Calculated properties

According to DFT-LDA, TaHf5N6 (P2/m, No. 10) has an average DOS within approximately ±0.4 eV of the Fermi level of 0.305 states/eV per atom.

According to TPSS, Ti3CN2 (C2/m, No. 12) (C2/m ordering) has an average DOS within approximately ±0.4 eV of the Fermi level of 0.337 states/eV per atom.

At the WC level, Sn3GaHf5 (P63/mcm, No. 193) shows an average DOS within approximately ±0.4 eV of the Fermi level of 0.552 states/eV per atom.

According to TPSS, InAuSb2 (P3m1) has an average DOS within approximately ±0.4 eV of the Fermi level of 0.500 states/eV per atom.

According to DFT (PBE), Al8Mn4Lu (I4/mmm, No. 139) (P = 4 GPa) has an average DOS within approximately ±0.4 eV of the Fermi level of 0.612 states/eV per atom.

According to r2SCAN meta-GGA, Cr3Nb2Ti3N8 (Pm, No. 6) (under biaxial strain of +3.6% in the (010) plane) has an average DOS within approximately ±0.4 eV of the Fermi level of 0.321 states/eV per atom, a spin polarization near the Fermi level of -21.42 % and a max. atomic spin moment ms of 2.240 μB.

At the DFT-LDA level, PdCoRu2Si8 (P2/m, No. 10) shows an average DOS within approximately ±0.4 eV of the Fermi level of 0.404 states/eV per atom.

According to DFT (PBE), Ni3CoSi8 (Cmmm, No. 65) (+3% [001] uniaxial strain) has an average DOS within approximately ±0.4 eV of the Fermi level of 0.223 states/eV per atom, a strain energy of 6.503 meV per atom and a σ_uniaxial (tensile > 0) of 5.089 GPa.

According to r2SCAN meta-GGA, LaNi3 (R-3m) (+1% biaxial strain in the (0001) plane) (remark: doubtful) has an average DOS within approximately ±0.4 eV of the Fermi level of 0.776 states/eV per atom.

At the r2SCAN meta-GGA level, Ti5VO10 (Amm2) shows an average DOS within approximately ±0.4 eV of the Fermi level of 0.413 states/eV per atom, a spin polarization near the Fermi level of 91.31 % and a max. atomic spin moment ms of 1.768 μB.

At the SCAN level, Ge2C (P3m1, No. 156) (P = 4 GPa) shows an average DOS within approximately ±0.4 eV of the Fermi level of 0.140 states/eV per atom.

According to DFT (PBE), BiPb2Hf2Sr2 (Cc, No. 9) ([001], [010] shear strain component = +3%) has an average DOS within approximately ±0.4 eV of the Fermi level of 0.730 states/eV per atom, a strain energy of 1.037 meV per atom and a shearing stress (τ) of 0.364 GPa.

According to DFT (PBEsol), Rh6ScC2S2 (Pm, No. 6) (under biaxial strain of +3% in the (100) plane) has an average DOS within approximately ±0.4 eV of the Fermi level of 0.540 states/eV per atom, a strain energy of 8.220 meV per atom and a direction-averaged in-plane stress σip (positive for tension) of 2.324 GPa.

At the r2SCAN meta-GGA level, TaTi2ZrSi8 (C222, No. 21) shows an average DOS within approximately ±0.4 eV of the Fermi level of 0.266 states/eV per atom.

At the rev-vdW-DF2 level, MoV3Se6Te2 (Pm, No. 6) (constrained to the W3MoSe6Te2 lattice) shows an average DOS within approximately ±0.4 eV of the Fermi level of 0.570 states/eV per atom, a spin polarization near the Fermi level of -11.17 % and a max. atomic spin moment ms of 0.839 μB.

According to DFT (PBEsol), AlFe2O4 spinel (Fd-3m, No. 227) (under biaxial strain of -0.75% in the (111) plane) has an average DOS within approximately ±0.4 eV of the Fermi level of 0.462 states/eV per atom, a spin polarization near the Fermi level of -62.07 %, a max. atomic spin moment ms of 3.838 μB, a strain energy of 1.212 meV per atom and a direction-averaged in-plane stress σip (positive for tension) of -2.365 GPa.